Calculated properties

When orthorhombic LiAuS (lithium gold sulfide) (space group Fddd, orthorhombic) (+3% biaxial strain in the (100) plane, other dimensions held) is calculated with PBE (remark: doubtful), the elastic strain energy is 8.246 meV atom⁻¹. We ran MACE-MPA-0 (machine-learned potential) on monoclinic ordered ZrNiGe1.5Si0.5 (space group Pm, monoclinic) (+1.8% shear strain between [100] and [010]) and found that its elastic strain energy is 0.685 meV atom⁻¹ and its shearing stress is 0.770 GPa. We ran PBE on MoP (space group P63/mmc) (+3% uniaxial strain along [1-100]) and found that its elastic strain energy is 10.39 meV atom⁻¹ and its uniaxial stress σ (positive in tension) is 7.554 GPa. When orthorhombic RhCu3 intermetallic (space group Cmmm, orthorhombic) (+0.75% biaxial strain in the (001) plane) is calculated with PET-OMAD-S (machine-learned potential), the elastic strain energy is 1.136 meV atom⁻¹ and the mean in-plane stress (negative in compression) is 2.004 GPa. When monoclinic PtCu3 intermetallic (space group C2/m, monoclinic) (+4.5% shear strain between [100] and [010]) is calculated with PET-MAD-S 1.6 (machine-learned potential), the elastic strain energy is 4.683 meV atom⁻¹ and the shearing stress is 2.726 GPa. When monoclinic SnGe2Se3 (space group Cm, monoclinic) (+1.6% biaxial strain in the (001) plane) is calculated with SevenNet-0 (machine-learned potential), the elastic strain energy is 0.994 meV atom⁻¹ and the mean in-plane stress (negative in compression) is 0.432 GPa. When trigonal Zn2NCl (space group P3m1, trigonal) (+2% biaxial strain in the (0001) plane, other dimensions held) is calculated with LDA, the elastic strain energy is 8.835 meV atom⁻¹ and the mean in-plane stress (negative in compression) is 4.284 GPa. When matlockite (PbFCl) (space group P4/nmm, tetragonal) (-4.5% uniaxial strain along [001]) is calculated with PBE, the elastic strain energy is 4.480 meV atom⁻¹ and the uniaxial stress σ (positive in tension) is -1.562 GPa. When monoclinic ordered In0.5GaAl0.5O3 (space group Cm, monoclinic) (+2% biaxial strain in the (010) plane, other dimensions held) is calculated with MACE-MPA-0 (machine-learned potential), the elastic strain energy is 9.117 meV atom⁻¹ and the mean in-plane stress (negative in compression) is 6.021 GPa. We ran MACE-MPA-0 (machine-learned potential) on monoclinic ScCu3In2O6 (scandium copper indium oxide) (space group C2/m, monoclinic) (-2.25% uniaxial strain along [100], other dimensions held) and found that its elastic strain energy is 6.375 meV atom⁻¹ and its uniaxial stress σ (positive in tension) is -6.620 GPa. When hexagonal BaZnCO3F2 (space group P6_3/m, hexagonal) (-3% biaxial strain in the (10-10) plane) is calculated with PET-OMat-S (machine-learned potential), the elastic strain energy is 6.854 meV atom⁻¹ and the mean in-plane stress (negative in compression) is -2.899 GPa. When a sheet of Hf3TiS8 (-1% biaxial strain in its plane) is calculated with PBEsol, the elastic strain energy is 2.284 meV atom⁻¹ and the average in-plane stress (tensile positive) is -1.031 N/m. We ran PBEsol on rhombohedral ordered In0.5Al1.5O3 (space group R3, rhombohedral) (-1.2% biaxial strain in the (0001) plane) and found that its elastic strain energy is 4.623 meV atom⁻¹ and its mean in-plane stress (negative in compression) is -6.241 GPa. When WZrS3Se (space group P3m1) (-2.4% biaxial strain in the (0001) plane) is calculated with PBE+D3(BJ), the elastic strain energy is 16.72 meV atom⁻¹ and the mean in-plane stress (negative in compression) is -5.757 GPa. We ran PBEsol on LiNbO3-type MgSnO3 (-3% uniaxial strain along [0001], other dimensions held) and found that its elastic strain energy is 8.868 meV atom⁻¹ and its uniaxial stress σ (positive in tension) is -8.178 GPa. When Ga3PSb2 (space group Imm2) (-3.6% biaxial strain in the (010) plane) is calculated with PBEsol, the elastic strain energy is 28.18 meV atom⁻¹ and the mean in-plane stress (negative in compression) is -4.833 GPa.